First-principles data

- tetragonal TaMoRh2 (P4/mmm), (1+1) SL: PBEsol B0 278 GPa
- chalcopyrite-type CuPN2: PBEsol (remark: doubtful: two programs disagree under PBEsol) formation energy from the elements -0.32 eV atom⁻¹
- cubic HfFeAg4 (F-43m): HISS magnetic moment 0.30 μB/atom
- Fe6AlGa (Pmmn), 2 + 2 superlattice: r²SCAN (remark: doubtful: it includes the strain energy of another functional's geometry) formation energy from the elements -0.09 eV atom⁻¹
- monoclinic In2GaAlAs4 (Cm): LDA computed VBM–CBM gap 0.17 eV
- monoclinic CuAgIn2Te4 (Pm), (1+1) SL: PET-OMat-S (machine-learned potential) formation energy from the elements -0.25 eV atom⁻¹
- orthorhombic MgLaNdCoCd (Pmmm), (1+1) SL: PET-OMat-S (machine-learned potential) Debye temperature from elastic constants 181.9 K
- MnCoPtGa (F-43m): PET-OMat-S (machine-learned potential) polycrystalline shear modulus in the Voigt-Reuss-Hill approximation 57.73 GPa, Hill-averaged Young's modulus 155.1 GPa, elastic tensor component C11 197.2 GPa, elastic tensor component C12 149.2 GPa, elastic tensor component C44 102.4 GPa, maximum zone-centre vibrational frequency of the computational cell 232.1 cm^-1
- cubic HfMn4Zn (F-43m): r²SCAN (remark: doubtful: a missing or small moment may come from starting with too little spin, or none) polycrystalline shear modulus in the Voigt-Reuss-Hill approximation 79.28 GPa, Hill-averaged Young's modulus 212.3 GPa, elastic tensor component C11 314.7 GPa, elastic tensor component C12 171.5 GPa, elastic tensor component C44 84.88 GPa
- tetragonal TiNb2Cd (P4_2/mmc): r²SCAN+D3(BJ)-ATM formation energy from the elements 0.11 eV atom⁻¹
- BaLaNO (R3m): AM05 (remark: doubtful: it includes the strain energy of another functional's geometry) formation energy from the elements -2.05 eV atom⁻¹
- Sr2FeCuO4 (Amm2), 1 + 1 superlattice: r²SCAN formation energy from the elements -2.06 eV atom⁻¹
- orthorhombic CrFePt2 (Pmm2): WC (remark: not the ground state) magnetic moment 1.66 μB/atom
- orthorhombic La2Ir2Zn (Immm): r²SCAN density of states N(E) averaged over approximately EF ± 0.4 eV 0.589 states/eV per atom
- rhombohedral VCo2Si3 (R3m): mBEEF density of states N(E) averaged over approximately EF ± 0.4 eV 0.473 states/eV per atom
- tetragonal MoNi3Pd4 (P-4m2): PET-OMat-S (machine-learned potential) polycrystalline shear modulus in the Voigt-Reuss-Hill approximation 68.14 GPa, Hill-averaged Young's modulus 182.3 GPa, elastic tensor component C11 238.8 GPa, elastic tensor component C12 164.9 GPa, elastic tensor component C13 156.9 GPa, elastic tensor component C33 250.2 GPa
- trigonal SiGeS4 (P-3m1), (2+2) SL: SCAN computed VBM–CBM gap 0.90 eV
- tetragonal CaRhO (P4_2/mmc): r²SCAN unit cell dimension a 3.873 Å, lattice parameter c 6.220 Å, ρ 5.660 g cm⁻³, mean distance to the closest neighbouring atom 2.119 Å, average distance from Ca to its 4 nearest neighbors 2.483 Å
- tetragonal SmBiO2Br2 (P4mm), (1+1) SL: OFR2 (remark: doubtful: it includes the strain energy of another functional's geometry) formation energy from the elements -2.06 eV atom⁻¹
- orthorhombic CoNiPt2 (Pmmm), (1+1) SL: PBEsol formation energy from the elements -0.09 eV atom⁻¹
- orthorhombic Ta3FeNi (Cmmm), (1+1) SL: PBEsol density of states N(E) averaged over approximately EF ± 0.4 eV 0.999 states/eV per atom, spin polarisation of the electronic states near the Fermi level -17.75 %, maximum site-projected spin moment 1.643 μB
- hexagonal Cu3Sn (P6_3/mmc): LDA density of states N(E) averaged over approximately EF ± 0.4 eV 0.267 states/eV per atom
- tetragonal Fe2RuRhPt2 (P4mm), (1+1) SL: PET-OMat-S (machine-learned potential) (remark: not the ground state) formation energy from the elements -0.06 eV atom⁻¹
- orthorhombic CaCu2O3 (Pmmn): LDA density of states N(E) averaged over approximately EF ± 0.4 eV 0.280 states/eV per atom